Computed values

Formula, Symmetry, System, Functional, Remark, Result
decomposition of adsorbed CH3C to adsorbed CH3 and adsorbed atomic carbon on Al/Co-terminated CoAl(110), -, -, harmonic transition-state theory on rev-vdW-DF2, this method missed its lab check on barriers, "log10(k1/s⁻¹), forward step, T = 200 °C -4.1; log10(k1/s⁻¹), forward step, T = 300 °C -1.1; log10(k1/s⁻¹), forward step, T = 400 °C 0.9"
densified non-crystalline SiO2, -, "reaction Si-O + HF → Si-F + H-O of one molecule with one Si-O bond, a single typical 1.63 Å bond between the attacked Si (bound to 4 O) and the leaving O (bound to 2 Si, bond angle 148°)", rev-vdW-DF2 on r2SCAN+rVV10 geometries, "barely checked against measurements; the glass is a bond-switching model; probably about 0.2 eV too low, to judge by coupled cluster on molecules", ΔE‡ (relative to the separated gas molecule and glass) 1.10 eV; reaction barrier measured from the molecule's most stable state beside the bond 0.30 eV
Si(100)-(2×1):H with one H per dimer atom, -, "reaction Si-H* + HfCl4 → Si-Cl* + HfHCl3 at a full inhibitor layer of butylphosphonic acid (bound by BuPO3H2 + H* → PC4H10O3* + H2; 5.1 per nm²), supercell area of 1.18 nm²", r2SCAN+rVV10, not checked against measurements, reaction energy between isolated reactants and isolated products 2.61 eV
"AlN(10-10), with one NH2 on each top Al and one H on each top N", -, "band of the C-H stretch of CH2 bonded to C and N (the 3rd highest in wavenumber of 3 such; 4 modes per cell) at the reacting site after the step N-H* + Hf(NEtMe)4 → N-Hf(NEtMe)3* + HNEtMe, 0.9 nm² cell", rev-vdW-DF2, not checked against measurements; the product may have lower forms, IR intensity per cell from the dynamic dipole normal to the surface 63 km/mol
the gas-phase dissociative ionization e⁻ + Ni(CO)2(PF3) → Ni(CO)2 + PF3⁺ + 2 e⁻, -, -, ωB97M-V//ωB97X-D3(BJ), not checked against measurements, thermochemical reaction threshold ΔE(0 K) 12.64 eV
complexation reaction [Ga(H2O)6]³⁺ + C3H10N2 = [Ga(C3H10N2)(H2O)4]³⁺ + 2 H2O in water, -, "ligand, in any protonation state: 1,3-diaminopropane", ωB97M-V/SMD//B3LYP-D4 with no outer waters, this method missed its lab check; the method's mean absolute error on like measurements is 8.1 log units, log K for binding at 25 °C 17.8; standard reaction Gibbs energy at 25 °C -101.7 kJ mol⁻¹
Si at the Al(111)/TiN(111) coincidence interface with Ti-terminated TiN, -, "1 solute per 0.90 nm², 13:12 surface unit cell match, twist angle 16.1°, TiN strain -1.7% and -1.7%", r²SCAN, "not checked against measurements; an idealized interface, with no sites tried inside the TiN; the fracture surfaces are metastable; the conductor would break within itself first", free-surface segregation energy of a solute from a substitutional site in bulk Al to the TiN fracture surface (negative if bound) -0.97 eV
gaseous Ru(CO)3(thf), -, name: tricarbonyl(tetrahydrofuran)ruthenium, ωB97M-V without VV10//ωB97X-D3(BJ), -, permanent dipole moment (PDM) 7.37 D
"Cl atom transfer from adsorbed SiHCl to the Si-terminated (112) surface of tetragonal MoSi2, leaving SiH*", -, -, harmonic transition-state theory on rev-vdW-DF2, this method missed its lab check on barriers, "log10(k1/s⁻¹), forward step, T = 200 °C 9.8; log10(k1/s⁻¹), forward step, T = 300 °C 10.3; log10(k1/s⁻¹), forward step, T = 400 °C 10.6"
gas-phase reaction AlH(CH3)2 → Al(CH3) + CH4, -, -, transition-state theory on PBE0-D3(BJ) with Lindemann falloff, the same calculation in ωB97M-V missed its lab check on main-group rates, log10 k (s⁻¹) at 300 °C in 100 Pa N2 -13.8
gas-phase dissociative ionization e⁻ + MoCpH(CO) → MoH(CO)⁺ + Cp + 2 e⁻, -, -, B2GP-PLYP-D3(BJ)//ωB97X-D3(BJ), not checked against measurements, thermochemical reaction threshold ΔE(0 K) 11.45 eV
oxygen vacancy (V_O) close to the interface between amorphous SiO2 and amorphous InGaZnO4, -, "3.3 Å into the amorphous InGaZnO4 from interface 1, total charge +1, reaction: H in the O vacancy → the vacancy + H on a nearby anion", HSE06 + transition-state theory with a kT/h prefactor, one path at one site in one model; not checked against measurements, decadic logarithm of the ZPVE-corrected rate constant of the reverse reaction in s⁻¹ at 125 °C -3.7; decadic logarithm of the ZPVE-corrected rate constant of the reverse reaction in s⁻¹ at 400 °C 3.3
gaseous tetrakis(ethylmethylamido)titanium (Ti(NEtMe)4), -, "Ti atom (bonded to 4 N), isolated molecule", r2SCAN on r2SCAN+rVV10 geometries, -, ground-state q_Bader(Ti) 2.03 e; atoms-in-molecules (AIM) charge on Ti with the core vacancy present and its charge counted 1.75 e
SiH2Cl2 adsorption complex on clean Co(0001), -, "coverage 1.19 per nm², reacted: split into SiCl2 (on Co) and 2 × H (on Co), 2 Si-H bonds opened", r2SCAN+rVV10, this method missed its lab check, E_ads for reactive adsorption from the gas phase (negative if exothermic) -2.52 eV
NiAl (nickel monoaluminide), #221, "under equibiaxial tensile strain in the (111) plane, relaxed along the normal", r²SCAN, not checked against measurements; approximate; only a few wavevectors were tested, Cauchy stress at the first lattice instability (soft-phonon type) 22.9 GPa; biaxial engineering strain at first instability 8.1 %
"initially bare Rh(100), after adsorbing 13.9 O per nm²", -, "reaction 1/2 O2(g) → O(surface), 1.15 nm² cell", r2SCAN+rVV10, "this method missed its lab check; a rebuilt layer, which a real surface needn't reach; its electronic state is in doubt", average reaction energy from zero to this coverage -1.79 eV; average reaction energy from 10.5 per nm² to this coverage -1.32 eV
gas-phase formation of SiCl3OCH3 and H2 from SiHCl3 and CH3OH by protonolysis, -, -, transition-state theory with Eckart tunneling on PBE0-D3(BJ)//ωB97X-D3(BJ), the same calculation in ωB97M-V missed its lab check on rates, log₁₀[k∞(100 °C)/(cm³ molec⁻¹ s⁻¹)] -29.1; log₁₀[k∞(200 °C)/(cm³ molec⁻¹ s⁻¹)] -26.1; log₁₀[k∞(300 °C)/(cm³ molec⁻¹ s⁻¹)] -24.0; log₁₀[k∞(400 °C)/(cm³ molec⁻¹ s⁻¹)] -22.6
gaseous GeOCl2, -, name: dichlorooxogermanium, CCSD(T)//ωB97X-D3(BJ), not checked against measurements, adiabatic ionization energy (AIE) 10.53 eV; vertical electron affinity (VEA) 0.99 eV; EA_ad 2.46 eV; VDE (anion) 3.59 eV
aqueous half-reaction [CrO2Cl2(OH)]⁻ + H2O + 3 H⁺ + 3 e⁻ ⇌ [CrCl2(OH)2(H2O)2]⁻, -, -, ωB97M-V/C-PCM//B3LYP-D4 with no outer waters, the same calculation in ωB97M-V/SMD missed its lab check, standard reduction potential on the SHE scale 1.54 V
[Ru(HPO4)(H2O)5]⁺ dissolved in water, -, "octahedral, doublet, ligand bound by 1 phosphoryl O, protonated at phosphoryl O; ligand, in any protonation state: phosphate", ωB97M-V/SMD//B3LYP-D4 with no outer waters, -, Wiberg bond order from Ru to the ligand's phosphoryl O 0.60; smallest Wiberg bond order among the Ru–OH2 bonds 0.33; max. WBI(Ru–OH2) 0.41
InP (indium phosphide), #216, "Sn_In at the ISF on the (111) plane, q = +1, with respect to the same defect in the bulk on the polar fault's low-energy side", PBEsol on rescaled r2SCAN geometries (VASP), not checked against measurements; uncertain by about 0.005 eV from the potential step across the fault, "E_site at d = 0.4 Å from the fault center (cation-face side, hexagonal layer) 0.017 eV; E_site (hexagonal stacking, 3.0 Å from the fault midplane toward the anion face) 0.034 eV; site energy at 3.9 Å from the fault center toward the cation face (cubic stacking) 0.000 eV"
Si0.5Ge0.5(100) 2×1 with a single H bonded to each dimer atom, -, "removal of one surface atom as GeH(g), cell area 1.23 nm²", rev-vdW-DF2//r2SCAN+rVV10, not checked against measurements; an upper bound; one random arrangement of the alloy, "removal energy at the easiest site found, with any ligands taken from the surface 5.34 eV"
hexagonal gallium nitride, -, "antisite N on the Ga sublattice, net magnetization 0 μB (q = 0), 1 μB (q = -1), metastable geometry for q = 0", DD-r2SCAN, "such barriers missed their lab check, and real ones can be far lower", "classical e⁻ capture barrier (CCD curve crossing, q_initial = 0) 0.28 eV; nonradiative electron capture barrier in the Marcus approximation, charge state 0 before capture 0.08 eV; hole capture barrier from Marcus theory (initial charge state -1) 0.70 eV"
pristine ruthenium (0001) substrate, -, "surface Ru atom (bonded to 9 Ru, and to S of the adsorbate; 0.1 Å above the adsorbate-free surface's top heavy atom; one of 2 alike) beside reacted SF4 (split into F3S (on Ru) and F (on Ru)), at a coverage of 0.99/nm²", RPBE ΔSCF on r2SCAN+rVV10 geometries, "its lab check passed, but had no case like this; other products may be lower", "Ru 3d5/2 core-level binding energy (CLBE, Fermi-level reference, aligned to one measured peak) 279.70 eV; ΔEB(Ru 3d5/2) relative to the substrate line -0.29 eV"
α-Al2O3, R-3c, "interstitial Au, net spin 1 μB at charge 0 and 0 μB at charge -1", r²SCAN, one charge is never the lowest (negative U); such values missed their lab check, emission linewidth at 0 K for electron capture by the 0 charge state 0.53 eV; emission bandwidth at 0 K for hole capture by a center of charge -1 0.57 eV
ZnS (zinc sulfide), #216, "cleavage along the (111) plane, cut with steps, periodic cell with sides 7.63 and 7.63 Å and included angle 60°", PBEsol on rescaled r2SCAN geometries, not checked against measurements; may be of another magnetic state; may depend on the slab's thickness, "Griffith work of fracture after relaxation (both fracture surfaces together, lowest-energy structure identified by r2SCAN) 1.472 J/m2"
pristine tungsten (110) substrate, -, "F atom (bonded to Si, and to W of the surface; F-Si 1.84 Å, F-surface W 2.12 Å; one of 2 alike) of intact adsorbed SiF4, at a coverage of 0.88/nm²", RPBE ΔSCF on r2SCAN+rVV10 geometries, "not checked against measurements; partly dissociated, with a bond stretched by over 18%; at best metastable, as a reacted form is lower", "chemical shift of the fluorine 1s binding energy relative to fluorine bonded to silicon in SiF4 vapour, corrected by adding the work function of the adsorbate-free surface -4.93 eV"
gaseous pentamethoxotantalum (Ta(OMe)5), -, "O atom (bonded to C and Ta; one of 5 alike), single molecule in vacuum", HSE06 ΔSCF on r2SCAN+rVV10 geometries, "its lab check passed, but lacked some of these elements", "O 1s core ionization energy (vacuum-level reference, calibrated using one measured peak) 537.00 eV; O 1s binding energy shift relative to O bonded to 2 H in gas-phase H2O -2.90 eV"
"hydroxylated (-111) surface of monoclinic ZrO2, bearing 4.5 bridging OH groups per square nanometre", -, "reaction O-H* + ZrCp(NMe2)3 → O-Zr(C5H5)(NMe2)2* + HNMe2 (first ligand exchange), surface supercell of 1.33 nm²", r2SCAN+rVV10, not checked against measurements; a more strongly bound state lies off this path, adsorption energy before reaction (negative if bound) -1.42 eV
reaction Cu(acac)2* → Cu(CH3C(O)CHC(CH2)O)(acac)* + H* on Al-terminated θ-CuAl2(001) precovered with 21.9 Cu per nm², -, "1.83 nm² cell, acac: acetylacetonate", harmonic transition-state theory on optB88-vdW//rev-vdW-DF2, "the same calculation in rev-vdW-DF2 missed its lab check on clean surfaces' barriers; counts from the reactant's rearranged layer; the top may be too high, as its layer is in a higher form than the reactant's; the layer is metastable; may be too fast, as any rise to the separated fragments isn't counted", log₁₀ of the surface reaction probability per collision from the gas phase at 300 °C 0.0
the gas-phase dissociative electron attachment e⁻ + SnMe(NH2) → Sn(NH2) + CH3⁻, -, -, PBE0-D3(BJ)//ωB97X-D3(BJ), not checked against measurements, thermochemical reaction threshold ΔE(0 K) 2.48 eV
ordered Hf0.5Zr0.5O2, #7, "Zr vacancy defect, μ_tot(q = -1) = 1 μB, μ_tot(q = -2) = 0 μB", HSE06, the host also self-traps holes; such energies were too low in their lab check, classical (Franck-Condon) emission energy for radiative hole capture at charge -2 0.38 eV; vertical absorption energy for exciting a valence band electron to the defect at charge -1 3.46 eV